With HSE06, we obtain for the C-Si pair (C_{N}–Si_{N}) in β-trisilicon tetranitride (in its lowest form at each charge) (remark: the pair may not be bound; not checked against measurements) a shift of the defect formation energy on -1.5% hydrostatic volume change, q = -2, Fermi level pinned at the valence band maximum of 370 meV, a shift of the defect formation energy on +1.5% hydrostatic volume change, q = -2, Fermi level pinned at the valence band maximum of -379 meV, a formation enthalpy change of the defect in charge state -2 with -2% equibiaxial strain in the (001) plane, Fermi energy at the valence-band edge of 572 meV, a formation enthalpy change of the defect in charge state -2 with +2% equibiaxial strain in the (001) plane, Fermi energy at the valence-band edge of -657 meV, a ΔE_form (-1% strain, uniaxial stress ∥ [100], q = -2, EF at VBM, most stable orientation) of -143 meV and a ΔE_form (+1% strain, uniaxial stress ∥ [100], q = -2, EF at VBM, most stable orientation) of -256 meV.